[rev-vdW-DF2] otherwise H-covered Si(001)-2×1, band of the scissor of GeH2 bonded to two Si (one mode per cell) at the reacting site before the step Cl* + H* → HCl(g) (with one atom from each of two neighbouring top atoms that aren't dimerised (SiH-Cl and GeH-H); each site atom also has an outer H), 2.4 nm² cell: harmonic wavenumber = 810 cm-1
[hybrid DFT (HSE06)] N_O in amorphous In-Ga-Zn-O (In:Ga:Zn = 5:1:3), O site, d(O–In) = 2.07, 2.23, 2.34 Å and d(O–Zn) = 2.15 Å in the defect-free structure (remark: a learned potential made the glass; not checked against measurements, and a related check on crystals missed; the RPA puts such levels lower in energy; one site in one model; may include the glass's own relaxation): transition level below conduction band (+1/-1) = 0.42 eV
[r2SCAN+rVV10//rev-vdW-DF2] the reaction WHOCl3* + H* → WOCl3* + H2* on W(110) (remark: the same calculation in rev-vdW-DF2 missed its lab check; the barrier may be far too high, as the path may not begin at the reactant's lowest pose; only an estimate, as no saddle converged): activation barrier from the separately adsorbed reactants = 0.92 eV
[DFT (r2SCAN)] Lu-doped InGaZnO4 (R3m, 25% of Zn sites substituted, 3.1×10²¹ cm⁻³), periodically doped crystal, Ga and Zn segregated by layer, neutral dopants, cell held at the pristine r2SCAN size and shape, no spin-orbit interaction (remark: not checked against measurements): dopant scattering potential for electrons (rms matrix element times cell volume, between states 1.12 Å⁻¹ apart and 2.69 eV from the band edge) = 22 eV Å³
[hybrid DFT (HSE06)] cubic Y2O3 (space group Ia-3), vacancy of O, charge -1, spin 1/2, about C1 symmetry, nucleus: Y with 6 O at 2.25 to 2.34 Å, 3.85 Å from the atom with the most spin (remark: hardly checked against measurements for such a metal; the orbital term is left out, and may be large; the isotropic part lacks core polarization): isotropic ⁸⁹Y hyperfine coupling a = -11.6 MHz, axial ⁸⁹Y hyperfine coupling b (A∥ = a + 2b) = -0.80 MHz
[r2SCAN+rVV10] bare (-111) surface of monoclinic HfO2, reaction Hf(SCH3)3* + CH3SH(g) → Hf(SCH3)4* + H* (on O) at a top Hf atom (originally bonded to 6 O), lateral cell area of 1.31 nm² (remark: not checked against measurements; a state may be metastable; the last uptake includes an O atom's return to its site): reaction energy of the ligand's uptake = -0.76 eV
[rev-vdW-DF2//r2SCAN+rVV10] hydroxylated (010) face of beta-Ga2O3, originally bearing 5.8 terminal and 5.8 bridging OH per square nanometer, of which 8.7 per square nanometer are replaced by bromine, reaction OH(surface) + 1/2 Br2(g) → Br(surface) + 1/2 O2(g) + 1/2 H2(g), lateral cell area of 1.37 nm² (remark: not checked against measurements; a rebuilt layer, which a real surface needn't reach): mean reaction energy (from zero up to this coverage) = 1.75 eV
[CCSD(T)//ωB97X-D3(BJ)] gas-phase dissociation tBuCHO → tBu + HCO, parent molecule: 2,2-dimethylpropanal (remark: not checked against measurements): bond dissociation energy at 0 K = 3.45 eV
[hybrid DFT (HSE06)] polar orthorhombic (Pca21) HfO2 with Be on 9.38% of the cation sites and compensating vacancies on 4.69% of the O sites, stress-free, one quasi-random Hf29Be3O61 cell (remark: not checked against measurements; the polar phase is strongly distorted; a more distorted form of the stress-free polar phase is lower): Hill bulk modulus = 183 GPa, Hill shear modulus = 85 GPa
[rev-vdW-DF2] the reaction CH3CH2I* → CH2CH2I* + H* on Ru(0001) precovered with 5.9 CH3 per nm², 1.02 nm² cell (remark: this method missed its lab check on clean surfaces' barriers; the saddle is mainly another motion than the bond's breaking; further bonds break past the saddle; the top lies below the separated reactants or products): activation barrier from the adsorbed reactant = 0.00 eV
[HSE06 on r2SCAN geometries] amorphous In-Ga-Zn oxide (In:Ga:Zn = 1:1:2), Ga atom (with a share of the trapped electrons; neighbours O at 1.87, 1.88 and 1.89 Å; nearest metal Ga at 2.55 Å; 1.83 Å from the defect) at an O vacancy (charge 0; the missing O was bonded to 2 Ga and 1 Zn; nearest metals Ga at 1.5 Å, Ga at 1.8 Å, Ga at 3.2 Å, Zn at 3.3 Å and Zn at 3.4 Å) (remark: such values missed their lab check; a learned potential made the glass; includes a lasting rearrangement of the glass): quadrupole coupling C_Q of ⁷¹Ga = 12.8 MHz, field-gradient asymmetry η = 0.38
[PBE0-D3(BJ)/SMD//B3LYP-D4] Si nitride Si-N scission by HCl (Si(OH)3-N(SiH3)2 cluster, aqueous phase), direct reaction with 1 M pre-associated etchant without forming an adduct, 3 extra explicit solvent waters (remark: this method missed its lab check; the change with temperature is unreliable; ωB97M-V's Si-N barriers are far below those from measured etch rates): log10 of the Eyring rate per bond in s⁻¹ (80 °C, 1 mol/L of preassociated etchant) = 2.0
[RPBE on rescaled r2SCAN geometries] NiSi (space group Pnma), free-standing 1.17 nm thick (010) film, 7 atomic layers, with 3.5 O atoms/nm² adsorbed in an ordered layer on the top face, 300 K, current along [100] (remark: not checked against measurements): ballistic conductance per width (Fermi level shifted by -0.2 eV) = 5.80 G₀/nm, ballistic conductance per width (Fermi level shifted by -0.1 eV) = 6.69 G₀/nm, ballistic conductance per width (Fermi level shifted by +0.1 eV) = 7.47 G₀/nm, ballistic conductance per width (Fermi level shifted by +0.2 eV) = 7.72 G₀/nm
[ωB97M-V//ωB97X-D3(BJ)] gaseous OsS3⁻, doublet, anion of: osmium trisulfide: electronic energy of the quartet relative to the doublet = 0.55 eV
[ωB97M-V/SMD//B3LYP-D4 with 12 explicit outer waters plus a DLPNO-CCSD(T) correction found without them] aqueous half-reaction [Sn(C6H4O2)(OH)2(H2O)2] + 2 H⁺ + 2 e⁻ ⇌ [Sn(C6H4O2)(H2O)2] + 2 H2O, ligand, in any protonation state: catecholate (remark: the method's mean absolute error on like measurements is 0.09 V): standard reduction potential vs SHE = 0.05 V
[harmonic transition-state theory on rev-vdW-DF2] the reaction SiI3CH3* → SiI2CH3* + I* on Si-terminated ZrSi2(021) (axes c < a < b) (remark: this method missed its lab check on barriers): log10 of the forward rate constant in s⁻¹ (200 °C) = 11.7, log10 of the forward rate constant in s⁻¹ (300 °C) = 11.9, log10 of the forward rate constant in s⁻¹ (400 °C) = 12.0, log10 of the backward rate constant in s⁻¹ (300 °C, per site at unit coverages) = -3.7, log10 of the reaction probability per collision from the gas (300 °C) = 0.0
[CCSD(T)//ωB97X-D3(BJ)] dissociation of gaseous AlH2(OH2) into AlH2 and H2O (remark: not checked against measurements): bond dissociation energy at 0 K = 0.62 eV
[rev-vdW-DF2] HCN/Rh(111) adsorption system: zero-point energy change on adsorption = 0.05 eV, net Bader charge on the adsorbate = -0.48 e, work function change on adsorption (one adsorbate per 1.01 nm²) = -0.16 eV, highest harmonic wavenumber of the adsorbate = 2983 cm-1
[B2GP-PLYP-D3(BJ)//ωB97X-D3(BJ)] gaseous WCp2H⁺, triplet, cation of: bis(cyclopentadienyl)hydridotungsten (remark: the singlet is spin-contaminated, so the true gap is probably about twice this): electronic energy of the singlet relative to the triplet = 0.26 eV
[PBEsol on HSE06 geometries] 4H-silicon carbide (space group P63mc), As_{Si}–V_{C} complex, 4H polytype, charge +2, spin 1/2, on the hexagonal site of C and the hexagonal site of Si, about C3v symmetry, nucleus: C with 4 Si at 1.84 to 1.91 Å, 4.74 Å from the atom with the most spin, mean of 3 alike: isotropic ¹³C hyperfine coupling a = 6.69 MHz, axial ¹³C hyperfine coupling b (A∥ = a + 2b) = 3.06 MHz, net spin on the atom (in its Voronoi cell) = 0.031 electrons
[DFT (r2SCAN)] c-indium(III) oxide, N_{O}–H_{i} complex, charge 0, C1 symmetry, local vibrational mode: the 2nd highest of 4, a bend or wag of H across its bond to N: share of the mode's kinetic energy (on the defect's H) = 0.98, angle of the motion from a ⟨111⟩ direction (for the defect's H) = 25 degrees
[LAK on r2SCAN geometries] amorphous GaZnO_x (Ga/Zn = 1/2), Zn atom (neighbours O at 2.01, 2.03 and 2.15 Å; nearest metal Zn at 2.90 Å; 1.8 Å from the defect) with the most spin in its sphere at an O vacancy (charge +1; the missing O was bonded to 4 Zn; nearest metals Zn at 1.8 Å, Zn at 2.4 Å, Zn at 2.5 Å, Zn at 2.5 Å and Ga at 3.2 Å) (remark: not checked against measurements; a learned potential made the glass; the isotropic part lacks core polarization; this form is never the stable one in HSE06): isotropic ⁶⁷Zn hyperfine coupling = 546 MHz, principal ⁶⁷Zn hyperfine value (smallest in size) = 536 MHz, principal ⁶⁷Zn hyperfine value (middle in size) = 537 MHz, principal ⁶⁷Zn hyperfine value (largest in size) = 565 MHz
[B3LYP-D4/C-PCM] the first intermediate in the aqueous cleavage of the Ge-Si bond of Ge(SiH3)(OH)2-SiH3 (a cluster model of SiGe) by HF, 3 further explicit waters, etchant at 1 mol/L, associative path; at this point: adduct: Ge-Si distance (bond to the leaving group) = 2.392 Å, Ge-F distance (new bond) = 2.049 Å, angle between the new bond and the bond to the leaving group = 85 degrees
[r2SCAN ΔSCF on r2SCAN+rVV10 geometries] ZrO2(-111) (monoclinic, hydroxylated, bridging OH at 4.5 nm⁻²), C atom (in C4H13N2OZr; bonded to 3 H and N; one of 4 alike) of the adsorbed product of the step O-Zr(NMe2)3* + H2O → O-Zr(NMe2)2(OH)* + HNMe2 (earlier: Zr(NMe2)4 binds at O-H and loses NMe2 as HNMe2), adsorption density 0.75 nm⁻² (remark: its lab check passed, but had no case like this; the product may have lower forms): core-level C 1s binding energy (from the vacuum level of the adsorbate-free surface, calibrated to one measured line) = 290.08 eV